| compound | symmetry | case | method | electron effective mass [m_e] |
|---|---|---|---|---|
| ordered Sn₀.₃₇₅Ge₀.₆₂₅S₀.₅Se₀.₅ | - | nanosheet, biaxial in-plane strain ε = +1% | DFT-LDA | 0.18 |
| trigonal ordered Mg₀.₂₅Cd₀.₃₇₅Zn₀.₃₇₅O | P3m1 | -2.4% strain applied along the [0001] axis | DFT-LDA | 0.14 |
| orthorhombic ordered Sr₀.₅Ca₀.₅SnO₃ | Pmma | Pmma-ordered, unlike-pair fraction 67% | r2SCAN+D3(BJ) | 0.36 |
| tetragonal dicopper sulfide | P4₃2₁2 | +0.5% strain applied along the [110] axis | r2SCAN meta-GGA | 0.28 |